Simulation summary

α-Al2O3, Ge_Al, charge -2, spin 1/2, about C3 symmetry, nucleus: Al with 6 O at 1.86 to 1.97 Å, 3.21 Å from the atom with the most spin by HSE06 (remark: this charge is never the stable one; the isotropic part lacks core polarization) -> smallest-magnitude principal value of the ²⁷Al hyperfine tensor -2.61 MHz, intermediate-magnitude principal component of A(²⁷Al) -4.26 MHz, aluminum-27 A-tensor principal value with the largest magnitude -4.26 MHz
AlN, Ge_Al, charge 0, spin 1/2, about Cs symmetry, nucleus: Al with 4 N at 1.89 to 1.91 Å, 2.94 Å from the atom with the most spin, mean of 2 alike by HSE06 (remark: this charge is never the stable one; the isotropic part lacks core polarization) -> smallest-magnitude principal value of the ²⁷Al hyperfine tensor -7.32 MHz, intermediate-magnitude principal component of A(²⁷Al) -11.5 MHz, aluminum-27 A-tensor principal value with the largest magnitude -11.7 MHz